At the PET-OMAD-S (machine-learned potential) level, InGa₂As₂Sb (P3m1) shows a G_Hill of 28.01 GPa, a VRH-averaged elastic modulus E of 71.64 GPa, a stiffness matrix element C11 of 95.38 GPa, a stiffness matrix element C12 of 34.46 GPa, a stiffness matrix element C13 of 29.67 GPa and a stiffness matrix element C33 of 107.3 GPa. According to DFT (PBE), Zn₄SO₃ (P4̄3m) has a G_Hill of 37.86 GPa, a VRH-averaged elastic modulus E of 101.8 GPa, an alloy formation enthalpy from the F4̄3m parent compounds ZnO and ZnS of 76.03 meV atom⁻¹, a Hill-averaged Poisson ratio of 0.345, a longitudinal acoustic velocity (polycrystalline average) of 5.619 km s⁻¹ and a polycrystalline transverse sound velocity of 2.735 km s⁻¹. At the EAM (force field) level, awaruite (FeNi₃) shows a G_Hill of 69.89 GPa, a VRH-averaged elastic modulus E of 182.9 GPa, a stiffness matrix element C11 of 202.1 GPa, a stiffness matrix element C12 of 137.8 GPa, a stiffness matrix element C44 of 116.8 GPa and a Hill-averaged Poisson ratio of 0.308. Experiment gives FeNi3 (Pm-3m) a C11 of 246 GPa (298 K), a C12 of 148 GPa (298 K) and a C44 of 124 GPa (298 K). At the PET-OMat-S (machine-learned potential) level, W₂MoSi₆ (I4/mmm) shows a G_Hill of 161.2 GPa, a VRH-averaged elastic modulus E of 385.6 GPa, a stiffness matrix element C11 of 374.4 GPa, a stiffness matrix element C12 of 139.7 GPa, a stiffness matrix element C13 of 100.7 GPa and a stiffness matrix element C33 of 475.5 GPa. At the MACE-MPA-0+D3(BJ) (machine-learned potential) level, MnZnPCl (R3m) (remark: not the ground state) shows a G_Hill of 15.79 GPa, a VRH-averaged elastic modulus E of 40.53 GPa, a stiffness matrix element C11 of 82.58 GPa, a stiffness matrix element C12 of 44.09 GPa, a stiffness matrix element C13 of 0.25 GPa and a stiffness matrix element C33 of 51.53 GPa. According to DFT (PBEsol), SiGe7 (P-43m) has a G_Hill of 50.47 GPa, a VRH-averaged elastic modulus E of 122.8 GPa, an enthalpy of mixing ΔH_mix with respect to pure Fd3̄m silicon and Fd3̄m germanium of 8.162 meV atom⁻¹, a Hill-averaged Poisson ratio of 0.216, a Vickers hardness (empirical model) of 7.622 GPa and a longitudinal acoustic velocity (polycrystalline average) of 5.315 km s⁻¹. At the PET-OMat-S+D3(BJ) (machine-learned potential) level, CaYScTe₂Se₂ (P2/m) shows a G_Hill of 27.53 GPa, a VRH-averaged elastic modulus E of 67.85 GPa, a frequency of the highest optical mode at Γ in the computed cell of 253.7 cm-1, an alloy formation enthalpy from the P2/m parent compounds CaY₂Te₂Se₂ and CaSc₂Te₂Se₂ of 4.575 meV atom⁻¹, a Hill-averaged Poisson ratio of 0.232 and a longitudinal acoustic velocity (polycrystalline average) of 4.023 km s⁻¹. At the Stillinger-Weber (force field) level, Cd₂ZnTe₃ (C2) shows a G_Hill of 20.29 GPa, a VRH-averaged elastic modulus E of 53.10 GPa, a Hill-averaged Poisson ratio of 0.308, a longitudinal acoustic velocity (polycrystalline average) of 3.549 km s⁻¹, a polycrystalline transverse sound velocity of 1.867 km s⁻¹ and a Debye temperature derived from elastic moduli of 195.8 K. At the DFT (PBEsol) level, In₅NP₃As (Imm2) shows a G_Hill of 31.47 GPa, a VRH-averaged elastic modulus E of 82.47 GPa, a Hill-averaged Poisson ratio of 0.310, a Vickers hardness (empirical model) of 4.751 GPa, a longitudinal acoustic velocity (polycrystalline average) of 4.635 km s⁻¹ and a polycrystalline transverse sound velocity of 2.430 km s⁻¹. At the r2SCAN meta-GGA level, In2GaAlSb4 (Pmm2) shows a G_Hill of 26.93 GPa, a VRH-averaged elastic modulus E of 68.55 GPa, a Hill-averaged Poisson ratio of 0.273, a Vickers hardness (empirical model) of 4.067 GPa, a longitudinal acoustic velocity (polycrystalline average) of 4.045 km s⁻¹ and a polycrystalline transverse sound velocity of 2.262 km s⁻¹. According to PET-OMat-S (machine-learned potential), FeMoGe₂ (P2₁) has a G_Hill of 73.44 GPa and a VRH-averaged elastic modulus E of 188.8 GPa. According to MACE-MPA-0 (machine-learned potential), Al₂AsPO₈ (I4̄) has a G_Hill of 21.40 GPa, a VRH-averaged elastic modulus E of 49.12 GPa, a stiffness matrix element C11 of 44.97 GPa, a stiffness matrix element C12 of 3.22 GPa, a stiffness matrix element C13 of 15.81 GPa and a stiffness matrix element C33 of 54.97 GPa.